rev-vdW-DF2 gives TaMoAuPt (Pmmm) a K_0 of 243 GPa. PET-OMat-S (machine-learned potential) predicts that Ni2CuSn (I4/mmm, #139) has a K_0 of 149 GPa. r2SCAN gives Ti6In2CN (Fm-3m, #225) a K_0 of 160 GPa. PET-MAD-S 1.6 (machine-learned potential) predicts that Sc2Au2CdCu (I4/mmm, #139) has a K_0 of 101 GPa.